DFT results

[DFT (r2SCAN)] Cd₃SeS₂(110) (Cmc2₁), film 6.3 angstroms in thickness: calculated lowest direct band-gap energy E_dir = 2.351 eV